Calculations on Cl diffusion along the Σ3 (111)[1-10] symmetric tilt grain boundary in fcc Cu with r2SCAN (remark: this method missed its lab check) yield an E<sub>segr</sub> vs the solute in its ground-state site in bulk Cu (<0 = bound) of 0.01 eV.